HSE06 gives Si on N's site next to interstitial O in β-Si3N4 [P63/m] (charge 0, spin 1/2, on the N site with 3 Si at a mean 1.74 Å, about C1 symmetry, nucleus: Si with 3 N at 1.75 to 1.78 Å and 1 Si at 2.27 Å, 2.27 Å from the atom with the most spin) (remark: this charge is never the stable one; the isotropic part lacks core polarization) a principal ²⁹Si hyperfine value (smallest in size) of 27.2 MHz, a principal ²⁹Si hyperfine value (middle in size) of 32.7 MHz and a principal ²⁹Si hyperfine value (largest in size) of 38.2 MHz. HSE06 gives interstitial H next to interstitial O in α-quartz SiO2 [P3221] (charge 0, spin 1/2, about C1 symmetry, nucleus: Si with 5 O at 1.63 to 1.95 Å, 1.95 Å from the atom with the most spin) (remark: the isotropic part lacks core polarization) a principal ²⁹Si hyperfine value (smallest in size) of 22.0 MHz, a principal ²⁹Si hyperfine value (middle in size) of 24.2 MHz and a principal ²⁹Si hyperfine value (largest in size) of 24.4 MHz. HSE06 gives Nb on Si's site in diamond cubic Si [Fd-3m] (charge 0, spin 1/2, about D2d symmetry, nucleus: Si with 3 Si at 2.34 to 2.35 Å and 1 Nb at 2.51 Å, 2.51 Å from the atom with the most spin, mean of 4 alike) (remark: the isotropic part lacks core polarization) a principal ²⁹Si hyperfine value (smallest in size) of 29.7 MHz, a principal ²⁹Si hyperfine value (middle in size) of 30.9 MHz and a principal ²⁹Si hyperfine value (largest in size) of 34.8 MHz. HSE06 gives Fe at an interstitial site in 4H-carborundum (4H polytype, charge -1, spin 1/2, about C1 symmetry, nucleus: Si with 4 C at 1.88 to 2.03 Å and 1 Fe at 2.19 Å, 2.19 Å from the atom with the most spin) (remark: the isotropic part lacks core polarization) a principal ²⁹Si hyperfine value (smallest in size) of 3.50 MHz, a principal ²⁹Si hyperfine value (middle in size) of 16.2 MHz and a principal ²⁹Si hyperfine value (largest in size) of 16.5 MHz.